Computed values

r²SCAN+rVV10 predicts that the reaction O-MoCl4* + H2S → O-MoCl3(SH)* + HCl (co-reactant's ligand exchange; following O-H* + MoCl5 → O-MoCl4* + HCl; the grafted Mo is bonded to one O of the surface) on α-cristobalite SiO2(101) surface with a single-silanol density of 4.9 nm⁻² (slab model with a 1.63 nm² lateral cell) (remark: this method missed its lab check on barriers) has an activation barrier (from the adsorbed state) of 0.72 eV, a transition-state energy (relative to the separated reactants) of -0.05 eV, a reverse barrier (from the adsorbed products) of 0.38 eV and an overall barrier (largest rise from any state to a later one, desorption included) of 0.85 eV.
HSE06-D3(BJ)//r²SCAN+rVV10 predicts that the reaction N-H* + SiMe3(NMe2) → N-SiMe3* + HNMe2 (first ligand exchange) on Si(100)-(2×1), with one NH2 and one H on each dimer, and every NH2 on the same side of the row (1.18 nm² cell) (remark: r2SCAN+rVV10 missed its lab check on barriers) has an activation barrier (from the adsorbed state) of 1.26 eV, a transition-state energy (relative to the separated reactants) of 0.70 eV, a reverse barrier (from the adsorbed products) of 1.57 eV and an overall barrier (largest rise from any state to a later one, desorption included) of 1.26 eV.